Formula; Space group; Functional; Remark; Bulk over shear modulus; Longitudinal sound speed [km/s]; Transverse sound speed [km/s]; Mean sound speed [km/s]; Debye temperature [K]; Minimum lattice thermal conductivity [W/(m K)]
Sr₃Pt₄Zn₄; Immm, orthorhombic; DFT-r2SCAN; metallic, and in good metals electrons carry most of the heat; 3.06; 3.53; 1.69; 1.90; 202; 0.49
YSc₅In₃; P6₃/mcm, hexagonal; DFT-r2SCAN; metallic, and in good metals electrons carry most of the heat; 1.62; 4.91; 2.86; 3.17; 327; 0.71
Sr₂Ir₄InGe₃; P4̄m2, tetragonal; DFT-r2SCAN; metallic, and in good metals electrons carry most of the heat; 2.73; 4.25; 2.11; 2.37; 262; 0.65
Mn₅Al; Cmmm, orthorhombic; DFT-r2SCAN; metallic, and in good metals electrons carry most of the heat; 1.16; 5.14; 3.26; 3.58; 444; 1.1
FePd4PtP; P4/mmm; DFT-r2SCAN; metallic, and in good metals electrons carry most of the heat; 2.66; 5.07; 2.54; 2.84; 346; 0.94
ZrPd₄Zn₃; R3̄m, rhombohedral; DFT-r2SCAN; metallic, and in good metals electrons carry most of the heat; 6.91; 4.34; 1.51; 1.72; 207; 0.67
Nb₃Fe₈Sn; P3m1, trigonal; DFT-r2SCAN; metallic, and in good metals electrons carry most of the heat; 1.93; 5.63; 3.12; 3.47; 430; 1.1
Mn₂Hf₃S₈; C2/m, monoclinic; DFT-r2SCAN; -; 2.09; 4.31; 2.33; 2.60; 279; 0.65
Y₂RuPt₃Si₄; P4̄m2, tetragonal; DFT-r2SCAN; metallic, and in good metals electrons carry most of the heat; 2.25; 5.37; 2.84; 3.17; 368; 0.93
LaTaNbRu2; I-4m2; DFT-r2SCAN; metallic, and in good metals electrons carry most of the heat; 4.42; 4.34; 1.81; 2.05; 221; 0.58
Ba3Ga2Sb4; C2/c; r2SCAN+rVV10; -; 2.18; 3.24; 1.73; 1.93; 175; 0.34
Sc₃PdAu₂; P4/mmm, tetragonal; DFT-r2SCAN; metallic, and in good metals electrons carry most of the heat; 3.11; 4.26; 2.02; 2.27; 254; 0.65
Mg₅Zn₂In; I4/mcm, tetragonal; DFT-r2SCAN; metallic, and in good metals electrons carry most of the heat; 2.58; 4.38; 2.21; 2.48; 269; 0.65
La₂IrO₆; P2₁/c, monoclinic; DFT-r2SCAN; -; 2.12; 4.29; 2.31; 2.58; 314; 0.83
Ag₆GeF₁₂; R3̄, rhombohedral; DFT-r2SCAN; metallic, and in good metals electrons carry most of the heat; 7.51; 3.59; 1.21; 1.37; 167; 0.56
Cr₃FeP₄; Pm, monoclinic; DFT-r2SCAN; metallic, and in good metals electrons carry most of the heat; 1.13; 6.80; 4.33; 4.76; 602; 1.6
Y₃MgRuIr₂Zn₂; Amm2, orthorhombic; DFT-r2SCAN; metallic, and in good metals electrons carry most of the heat; 2.63; 4.36; 2.19; 2.45; 272; 0.68
Sr₄Ag₃Ga; Pmm2, orthorhombic; DFT-r2SCAN; metallic, and in good metals electrons carry most of the heat; 2.20; 3.13; 1.66; 1.86; 175; 0.36
Sr3CuRhO6; C2/c; DFT-r2SCAN; -; 1.92; 5.64; 3.12; 3.48; 434; 1.2
Be₅Te₃Se₂; I4̄m2, tetragonal; DFT-r2SCAN; -; 1.41; 5.20; 3.14; 3.47; 378; 0.86
Zr₃Pd₁₂In; P4/mmm, tetragonal; DFT-r2SCAN; metallic, and in good metals electrons carry most of the heat; 2.19; 5.15; 2.74; 3.06; 362; 0.93
BaCaFeN₂; C2/m, monoclinic; DFT-r2SCAN; -; 2.28; 4.54; 2.39; 2.67; 295; 0.71
Y₂MgAg₅; I4/mmm, tetragonal; DFT-r2SCAN; metallic, and in good metals electrons carry most of the heat; 2.97; 3.86; 1.86; 2.09; 226; 0.56
diindium triselenide; R3̄, rhombohedral; r2SCAN+rVV10; -; 2.34; 3.59; 1.87; 2.09; 210; 0.46
zinc hydrogen sulfate; P2₁/c, monoclinic; DFT-r2SCAN; -; 1.79; 4.83; 2.73; 3.04; 405; 1.1
La₂YInC; P4/mmm, tetragonal; DFT-r2SCAN; metallic, and in good metals electrons carry most of the heat; 1.42; 4.58; 2.76; 3.05; 302; 0.62
ScCoBi; F4̄3m, cubic; DFT-r2SCAN; metallic, and in good metals electrons carry most of the heat; 1.62; 4.24; 2.47; 2.74; 299; 0.69
Ba₂HfZrN₄; P4mm, tetragonal; DFT-r2SCAN; -; 2.50; 4.94; 2.52; 2.83; 321; 0.81
TlGeI₃; Pnma, orthorhombic; r2SCAN+rVV10; -; 2.07; 2.43; 1.32; 1.47; 133; 0.26
Ag₂ScAlSe₄; Pmn2₁, orthorhombic; r2SCAN+rVV10; -; 4.88; 3.50; 1.41; 1.59; 161; 0.40
Ba₃MgZn₂; P4/mmm, tetragonal; DFT-r2SCAN; metallic, and in good metals electrons carry most of the heat; 1.45; 3.01; 1.80; 2.00; 179; 0.34
YAl₃Ge₃; R3̄, rhombohedral; DFT-r2SCAN; metallic, and in good metals electrons carry most of the heat; 1.53; 5.46; 3.23; 3.58; 381; 0.85